First-principles data

crystal	case	method	remark	Nd incorporation energy from hexagonal Nd2O3 with monoclinic ZrO2 formed [eV per Nd]
a free-standing (001) film of 6 cation layers cut from polar orthorhombic (Pca21) ZrO2	polar axis c, 1×2 cell, with 2 × (OH⁻ added on the positive face and H⁺ added on the negative face), doped with 2 Nd for Zr and 1 O vacancy per 53 Å² cell, dopants in the middle layers	r2SCAN on r2SCAN+rVV10 geometries	not checked against measurements; includes a rearrangement of a face	-0.029